Simulation summary

With HSE06 at r2SCAN's lattice, we obtain for the complex formed by As-site Te and Ga-site Be (Te_As–Be_Ga) in ZB GaAs (q = 0, C3v) a mean bond length d_Be–As from the defect Be to its 3 nearest As atoms (64-atom host supercell, 1×1×1 k-mesh) of 2.258 Å.